DFT results

detailed balance with unit sticking on r2SCAN+rVV10//rev-vdW-DF2 run on SiHF3 on the mixed silicon/titanium-terminated Ti5Si3 (0001) surface (remark: the same calculation in rev-vdW-DF2 missed its lab check on binding energies; run without spin, with rev-vdW-DF2's change with spin added; the program warned about an electronic state) finished: log10 of the desorption rate constant in s⁻¹ (200 °C) = -4.9, log10 of the desorption rate constant in s⁻¹ (300 °C) = -1.1, log10 of the desorption rate constant in s⁻¹ (400 °C) = 1.6
detailed balance with unit sticking on r2SCAN+rVV10//rev-vdW-DF2 run on cyclo[CH(CH2CH3)CH2CH2CH2CH2] adsorbed on Ru/Si-terminated CsCl-type RuSi(110) (remark: the same calculation in rev-vdW-DF2 missed its lab check on binding energies) finished: log10 of the desorption rate constant in s⁻¹ (200 °C) = 8.0, log10 of the desorption rate constant in s⁻¹ (300 °C) = 9.6, log10 of the desorption rate constant in s⁻¹ (400 °C) = 10.7
detailed balance with unit sticking on rev-vdW-DF2 run on SiI3OC(CH3)(CHC(CH3)(O)) adsorbed on Si-terminated MnP-type RhSi(011) (axes b < a < c) (remark: this method missed its lab check on binding energies; a lower, chelated state may have been missed) finished: log10 of the desorption rate constant in s⁻¹ (200 °C) = -6.4, log10 of the desorption rate constant in s⁻¹ (300 °C) = -1.9, log10 of the desorption rate constant in s⁻¹ (400 °C) = 1.3
detailed balance with unit sticking on r2SCAN+rVV10//rev-vdW-DF2 run on AlH2(CH3) adsorbed on the Al-terminated (110) surface of γ-TiAl (remark: the same calculation in rev-vdW-DF2 missed its lab check on binding energies; the slab's lower magnetic state isn't used) finished: log10 of the desorption rate constant in s⁻¹ (200 °C) = -6.5, log10 of the desorption rate constant in s⁻¹ (300 °C) = -2.4, log10 of the desorption rate constant in s⁻¹ (400 °C) = 0.4